Computed values

Crystal & Symmetry & Method & Result \\
\hline
GaAlF6 & C2/m & r2SCAN & theoretical density 3.41 g/cc; formation energy ΔE_cp relative to the most competing phases 14 meV atom⁻¹; cohesive energy 4.84 eV/atom \\
La5Sr3Li3O12 & Pm & HSE06 & theoretical density 5.93 g/cc; formation energy ΔE_cp relative to the most competing phases 35 meV atom⁻¹ \\